Simulation summary

Task: estimate the r²SCAN result for tetragonal La2RuAlO6 in P4/mmm, tetragonal (under 4 GPa) (remark: doubtful).
Answer: largest spin moment on one atom 0.581 μB

Q: What does PBE0@PBE give for monoclinic Al2S3 in Cc, monoclinic (biaxially strained by -4.5% in the (001) plane)?
A: The theoretical smallest direct gap is 4.576 eV.
Experiment gives unstrained Al2S3 (P61) a band gap of 4.1 eV.

Q: What does rVV10 give for trigonal ScGe2SbSe5 in P3m1, trigonal?
A: The hole mass (harmonic mean over directions) is 0.750 m_e.

Task: estimate the GGA-PBEsol result for tetragonal CrFeNiCu in P4mm, tetragonal.
Answer: formation energy 0.1 eV/atom

Q: What does GGA-PBEsol give for orthorhombic Ta2W2C3N in Fmm2, orthorhombic (biaxially strained by -4.5% in the (001) plane)?
A: The density of states within about 0.2 eV of the Fermi level is 0.338 states/eV per atom.

Task: estimate the GGA-PBEsol result for orthorhombic Hf2VTiO8 in C222, orthorhombic (remark: doubtful).
Answer: density of states within about 0.4 eV of the Fermi level 0.269 states/eV per atom and spin polarisation near the Fermi level 92.50 %

Task: estimate the PET-MAD-S 1.6 (machine-learned potential) result for orthorhombic GaAlPSb in Pmm2, orthorhombic.
Answer: formation energy -0.4 eV/atom

Q: What does rev-vdW-DF2 give for trigonal GeBi2Sb2Se7 in P-3m1, trigonal?
A: The volume is 27 Å³/atom.

Q: What does GGA-PBE give for PdNiSi2 in P21 (+0.5% biaxial strain in the (010) plane)?
A: The density of states within about 0.2 eV of the Fermi level is 0.331 states/eV per atom, the energy relative to the unstrained cell is 0.238 meV/atom and the mean in-plane stress, positive in tension is 0.395 GPa.

Q: What does r²SCAN give for ThCN in C2/m (-2% biaxial strain in the (100) plane)?
A: The lattice constant a is 7.126 Å, the lattice constant b is 3.892 Å, the lattice constant c is 7.221 Å, the density is 8.603 g/cm³, the mean distance to the nearest neighbour is 1.989 Å and the shortest distance from C to its first shell of neighbours is 1.251 Å.

Task: estimate the SevenNet-0 (machine-learned potential) result for HfN in P63/mmc.
Answer: shear modulus (Hill average) 119.8 GPa, Young's modulus (Hill average) 309.6 GPa, energy relative to the rocksalt structure 288.1 meV/atom, Poisson's ratio (Hill average) 0.292, longitudinal speed of sound in a polycrystal 5.539 km/s and transverse speed of sound in a polycrystal 3.002 km/s
Experimentally, HfN (Fm-3m) has a Young's modulus of 420 GPa (ceramic, 298 K, stoichiometric, porosity unknown). Experimentally, HfN (cubic, Fm-3m) has a shear modulus of 202 GPa and a Poisson's ratio of 0.25.

Task: estimate the r²SCAN result for rhombohedral ZrSnGeSi3N8 in R3m, rhombohedral.
Answer: hole mass (harmonic mean over directions) 0.507 m_e